LDA predicts that bismuth-doped TiO2 anatase (2 Bi in place of titanium and 1 vacant oxygen site in 16 formula units) (lowest arrangement found, stress-free, space group P-1, the ideal anatase cell's axes a ≤ b, single domain at 0 K and fixed strain) (remark: the same calculation in r2SCAN+rVV10 missed its lab check; the anatase cell is partly reconstructed) has a minimum eigenvalue of the total (electronic + ionic) dielectric tensor of 27.6, an intermediate principal static dielectric constant of 35.3 and a largest principal static dielectric constant of 51.0. PBEsol predicts that SrTiO3 (perovskite, 8 f.u.) with 1 Mg-for-Ti and 2 Ta-for-Ti substitutions (lowest arrangement found, stress-free, space group P1, pseudocubic axes a ≤ b ≤ c, single domain at 0 K and fixed strain) (remark: the same calculation in r2SCAN+rVV10 missed its lab check; the cell is polar, so this may be a frozen ferroelectric's response; its symmetry isn't settled; omits the quantum motion that keeps real SrTiO3 non-polar) has a minimum eigenvalue of the total (electronic + ionic) dielectric tensor of 60.2, an intermediate principal static dielectric constant of 237 and a largest principal static dielectric constant of 293. r2SCAN+rVV10 with PBEsol's Born charges and ε∞ gives rutile-type TiO2 with 2 substitutional Al on the Ti sublattice and 1 vacancy on the O sublattice per 16-formula-unit cell (lowest arrangement found, (100) film at 0% biaxial strain, space group Fmm2, the ideal rutile cell's axes, single domain at 0 K and fixed strain) (remark: this method missed its lab check; functionals give different space groups; the cell is polar, so this may be a frozen ferroelectric's response; undoped rutile TiO2 comes out much too soft) a minimum eigenvalue of the total (electronic + ionic) dielectric tensor of 63.2, an intermediate principal static dielectric constant of 128 and a largest principal static dielectric constant of 950. r2SCAN+rVV10 with PBEsol's Born charges and ε∞ predicts that a periodic stack of TiO2 and ZrO2 (110) layers sharing one rutile lattice (1 and 1 cation planes in turn, stress-free, space group Pc, the ideal rutile cell's axes a ≤ b, single domain at 0 K and fixed strain) (remark: this method missed its lab check; the cell is polar, so this may be a frozen ferroelectric's response; undoped rutile TiO2 comes out much too soft) has a minimum eigenvalue of the total (electronic + ionic) dielectric tensor of 32.1, an intermediate principal static dielectric constant of 52.1 and a largest principal static dielectric constant of 98.4. r2SCAN+rVV10 with PBEsol's Born charges and ε∞ predicts that rutile-type TiO2 with 2 substitutional Al on the Ti sublattice and 1 vacancy on the O sublattice per 8-formula-unit cell (lowest arrangement found, (101) film strained 50% of the way to the lattice of SnO2, space group P1, the ideal rutile cell's axes, single domain at 0 K and fixed strain) (remark: this method missed its lab check; the cell is polar, so this may be a frozen ferroelectric's response; undoped rutile TiO2 comes out much too soft) has a minimum eigenvalue of the total (electronic + ionic) dielectric tensor of 22.7, an intermediate principal static dielectric constant of 32.7 and a largest principal static dielectric constant of 88.4. r2SCAN+rVV10 with PBEsol's Born charges and ε∞ predicts that rutile TiO2 with 2 Ga for Ti and 1 O vacancy in 8 formula units (lowest arrangement found, (001) film at +2% biaxial strain, space group P1, the ideal rutile cell's axes a ≤ b, single domain at 0 K and fixed strain) (remark: this method missed its lab check; the cell is polar, so this may be a frozen ferroelectric's response; undoped rutile TiO2 comes out much too soft) has a minimum eigenvalue of the total (electronic + ionic) dielectric tensor of 49.5, an intermediate principal static dielectric constant of 88.4 and a largest principal static dielectric constant of 131. r2SCAN+rVV10 with PBEsol's Born charges and ε∞ predicts that SrTiO3 (perovskite, 4 f.u. cell, 1 Zr in place of Ti) ((111) film at +2% biaxial strain, space group P1, pseudocubic axes a ≤ b ≤ c, single domain at 0 K and fixed strain) (remark: this method missed its lab check; for one orientation of the dopants; the cell is polar, so this may be a frozen ferroelectric's response; omits the quantum motion that keeps real SrTiO3 non-polar) has a minimum eigenvalue of the total (electronic + ionic) dielectric tensor of 42.9, an intermediate principal static dielectric constant of 68.5 and a largest principal static dielectric constant of 81.9. LDA gives rutile TiO2 with 1 In for Ti and 1 V for Ti in 8 formula units (lowest arrangement found, stress-free, space group P1, the ideal rutile cell's axes a ≤ b, single domain at 0 K and fixed strain) (remark: the same calculation in r2SCAN+rVV10 missed its lab check; the cell is polar, so this may be a frozen ferroelectric's response; undoped rutile TiO2 comes out much too soft) a minimum eigenvalue of the total (electronic + ionic) dielectric tensor of 49.8, an intermediate principal static dielectric constant of 61.4 and a largest principal static dielectric constant of 73.1. PBEsol predicts that anatase TiO2 co-doped with 1 Sr and 2 Ta on Ti sites per 8 formula units (lowest arrangement found, stress-free, space group P1, the ideal anatase cell's axes a ≤ b, single domain at 0 K and fixed strain) (remark: the same calculation in r2SCAN+rVV10 missed its lab check; the cell is polar, so this may be a frozen ferroelectric's response) has a minimum eigenvalue of the total (electronic + ionic) dielectric tensor of 23.4, an intermediate principal static dielectric constant of 35.6 and a largest principal static dielectric constant of 65.8. LDA predicts that Ruddlesden-Popper-type Sr2TiO4 ((001) film at +2% biaxial strain, space group I4/mmm, the ideal Ruddlesden-Popper cell's axes a ≤ b, single domain at 0 K and fixed strain) (remark: the same calculation in r2SCAN+rVV10 missed its lab check; functionals disagree on whether it's polar) has a minimum eigenvalue of the total (electronic + ionic) dielectric tensor of 16.9, an intermediate principal static dielectric constant of 710 and a largest principal static dielectric constant of 710. r2SCAN+rVV10 with PBEsol's Born charges and ε∞ predicts that perovskite SrHfO3 with 2 Nb for Hf and 1 Sr vacancy in 8 formula units (lowest arrangement found, stress-free, space group P1, pseudocubic axes a ≤ b ≤ c, single domain at 0 K and fixed strain) (remark: this method missed its lab check; the cell is polar, so this may be a frozen ferroelectric's response) has a minimum eigenvalue of the total (electronic + ionic) dielectric tensor of 35.8, an intermediate principal static dielectric constant of 41.2 and a largest principal static dielectric constant of 47.8. LDA gives Al-substituted rutile TiO2 with interstitial hydrogen (8-f.u. supercell, 1 Al_Ti, 1 H_i) (lowest arrangement found, (101) film clamped to the lattice of IrO2, space group P1, the ideal rutile cell's axes, single domain at 0 K and fixed strain) (remark: the same calculation in r2SCAN+rVV10 missed its lab check; for one orientation of the dopants; undoped rutile TiO2 comes out much too soft) a minimum eigenvalue of the total (electronic + ionic) dielectric tensor of 68.8, an intermediate principal static dielectric constant of 119 and a largest principal static dielectric constant of 136. r2SCAN+rVV10 with PBEsol's Born charges and ε∞ gives SrTiO3 (perovskite, 4 f.u.) with 1 La-for-Sr and 1 Na-for-Sr substitutions (lowest arrangement found, stress-free, space group P1, pseudocubic axes a ≤ b ≤ c, single domain at 0 K and fixed strain) (remark: this method missed its lab check; a very soft mode makes the permittivity uncertain along one axis; functionals disagree over twofold along one direction; functionals disagree on how polar it is; the soft mode is very sensitive to the pseudopotentials; the cell is polar, so this may be a frozen ferroelectric's response; its symmetry isn't settled; omits the quantum motion that keeps real SrTiO3 non-polar) a minimum eigenvalue of the total (electronic + ionic) dielectric tensor of 227, an intermediate principal static dielectric constant of 431 and a largest principal static dielectric constant of 2130. LDA predicts that anatase TiO2 co-doped with 1 Al on Ti and 1 Cl on O sites per 16 formula units (lowest arrangement found, stress-free, space group P1, the ideal anatase cell's axes a ≤ b, single domain at 0 K and fixed strain) (remark: the same calculation in r2SCAN+rVV10 missed its lab check; the cell is polar, so this may be a frozen ferroelectric's response) has a minimum eigenvalue of the total (electronic + ionic) dielectric tensor of 25.3, an intermediate principal static dielectric constant of 44.5 and a largest principal static dielectric constant of 73.5. r2SCAN+rVV10 with PBEsol's Born charges and ε∞ predicts that perovskite SrTiO3 with 1 Ti for Sr and 1 Sr vacancy in 4 formula units (lowest arrangement found, stress-free, space group P1, pseudocubic axes a ≤ b ≤ c, single domain at 0 K and fixed strain) (remark: this method missed its lab check; omits the quantum motion that keeps real SrTiO3 non-polar) has a minimum eigenvalue of the total (electronic + ionic) dielectric tensor of 14.6, an intermediate principal static dielectric constant of 26.8 and a largest principal static dielectric constant of 31.8. LDA gives (Sc, F) co-substituted perovskite SrHfO3 (1 Sc on Hf sites and 1 F on O sites per 8 formula units) (lowest arrangement found, stress-free, space group P1, pseudocubic axes a ≤ b ≤ c, single domain at 0 K and fixed strain) (remark: the same calculation in r2SCAN+rVV10 missed its lab check) a minimum eigenvalue of the total (electronic + ionic) dielectric tensor of 23.5, an intermediate principal static dielectric constant of 26.1 and a largest principal static dielectric constant of 27.5. PBEsol predicts that Ge-doped rutile TiO2 (1 Ge replacing Ti in 8 formula units) ((110) film at +2% biaxial strain, space group Cm, the ideal rutile cell's axes a ≤ b, single domain at 0 K and fixed strain) (remark: the same calculation in r2SCAN+rVV10 missed its lab check; a very soft mode makes the permittivity uncertain normal to the film; functionals disagree on whether it's polar; for one orientation of the dopants; the soft mode is very sensitive to the pseudopotentials; the cell is polar, so this may be a frozen ferroelectric's response; undoped rutile TiO2 comes out much too soft) has a minimum eigenvalue of the total (electronic + ionic) dielectric tensor of 191, an intermediate principal static dielectric constant of 291 and a largest principal static dielectric constant of 302. LDA predicts that (La, Al) co-substituted perovskite SrTiO3 (2 La on Sr sites and 2 Al on Ti sites per 8 formula units) (one quasi-random cell, stress-free, space group Amm2, pseudocubic axes a ≤ b ≤ c, single domain at 0 K and fixed strain) (remark: the same calculation in r2SCAN+rVV10 missed its lab check; functionals disagree on whether it's polar; omits the quantum motion that keeps real SrTiO3 non-polar) has a minimum eigenvalue of the total (electronic + ionic) dielectric tensor of 73.3, an intermediate principal static dielectric constant of 105 and a largest principal static dielectric constant of 186. PBEsol gives perovskite BaTiO3 with 1 Si for Ti in 8 formula units (stress-free, space group Cm, pseudocubic axes a ≤ b ≤ c, single domain at 0 K and fixed strain) (remark: the same calculation in r2SCAN+rVV10 missed its lab check; functionals give different space groups; the cell is polar, so this may be a frozen ferroelectric's response) a minimum eigenvalue of the total (electronic + ionic) dielectric tensor of 25.2, an intermediate principal static dielectric constant of 125 and a largest principal static dielectric constant of 159. r2SCAN+rVV10 with PBEsol's Born charges and ε∞ gives Sn-doped rutile TiO2 (1 Sn replacing Ti in 8 formula units) ((110) film clamped to the lattice of MoO2, space group Cm, the ideal rutile cell's axes a ≤ b, single domain at 0 K and fixed strain) (remark: this method missed its lab check; the cell is polar, so this may be a frozen ferroelectric's response; undoped rutile TiO2 comes out much too soft) a minimum eigenvalue of the total (electronic + ionic) dielectric tensor of 28.1, an intermediate principal static dielectric constant of 67.2 and a largest principal static dielectric constant of 73.6. r2SCAN+rVV10 with PBEsol's Born charges and ε∞ predicts that a superlattice of alternating (111) layers of rock-salt SrO and BaO (1 and 1 cation planes in turn, stress-free, space group R-3m, pseudocubic axes a ≤ b ≤ c, single domain at 0 K and fixed strain) (remark: not checked against measurements) has a minimum eigenvalue of the total (electronic + ionic) dielectric tensor of 27.2, an intermediate principal static dielectric constant of 28.4 and a largest principal static dielectric constant of 28.4. r2SCAN+rVV10 with PBEsol's Born charges and ε∞ gives rutile-structured TiO2 with Y-for-Ti and Cl-for-O substitutions (1 and 1, respectively, per 8-f.u. supercell) (lowest arrangement found, stress-free, space group Cm, the ideal rutile cell's axes a ≤ b, single domain at 0 K and fixed strain) (remark: this method missed its lab check; a very soft mode makes the permittivity uncertain along one axis; the cell is polar, so this may be a frozen ferroelectric's response; its symmetry isn't settled; undoped rutile TiO2 comes out much too soft) a minimum eigenvalue of the total (electronic + ionic) dielectric tensor of 18.8, an intermediate principal static dielectric constant of 42.4 and a largest principal static dielectric constant of 169. r2SCAN+rVV10 with PBEsol's Born charges and ε∞ gives rutile TiO2 with 2 Y for Ti and 1 O vacancy in 8 formula units (lowest arrangement found, (101) film clamped to the lattice of MoO2, space group P1, the ideal rutile cell's axes, single domain at 0 K and fixed strain) (remark: this method missed its lab check; undoped rutile TiO2 comes out much too soft) a minimum eigenvalue of the total (electronic + ionic) dielectric tensor of 13.7, an intermediate principal static dielectric constant of 42.9 and a largest principal static dielectric constant of 44.4. LDA gives rutile TiO2 with 2 N_O + 1 V_O per 8 f.u. (lowest arrangement found, stress-free, space group Imm2, the ideal rutile cell's axes a ≤ b, single domain at 0 K and fixed strain) (remark: the same calculation in r2SCAN+rVV10 missed its lab check; undoped rutile TiO2 comes out much too soft) a minimum eigenvalue of the total (electronic + ionic) dielectric tensor of 50.2, an intermediate principal static dielectric constant of 61.2 and a largest principal static dielectric constant of 84.1.